First-principles data

HSE06 hybrid DFT run on interstitial O near the SiO2/Si(001) interface with 1.5% in-plane biaxial compression, bonded to 2 Si (charge 0) or 2 Si (charge -2), 0.1 Å into Si from interface 1 (remark: one site in one model; one charge is only metastable; its rebonding leaves an atom further out short of a bond; this method missed its lab check; includes rebonding) finished: vertical trap level ET − EV(Si) for charge -1 → 0 = 0.07 eV, energy gained by relaxing the defect in charge state 0 from the geometry of charge state -1 = 3.57 eV, total mass-weighted displacement, 0/-1 = 12.2 amu^½ Å
HSE06 hybrid DFT run on interstitial hydrogen near the interface between HfSiO4 and Si(001), 0.6 Å into the Si from interface 1, the upper (001) face of Si against HfSiO4, bonded to 1 O at charge +1, bonded to 2 Hf at charge -1 (remark: one site in one model; a metastable level; its depth differs with its charge; this method missed its lab check; includes rebonding) finished: vertical trap level ET − EV(Si) for charge 0 → -1 = 1.02 eV, energy gained by relaxing the defect in charge state -1 from the geometry of charge state 0 = 0.67 eV, total mass-weighted displacement, 0/-1 = 12.4 amu^½ Å
HSE06 hybrid DFT run on tin on the silicon site near the Si4O5N2/silicon(001) interface, mixed N/O coordination (1 N, 3 O), 1.2 Å inside a-Si4O5N2 from interface 2 (remark: one site in one model; a metastable level; includes a wider rearrangement of the stack; this method missed its lab check; includes rebonding) finished: vertical trap level ET − EV(Si) for charge -2 → -1 = 0.98 eV, total mass-weighted displacement, -1/-2 = 13.9 amu^½ Å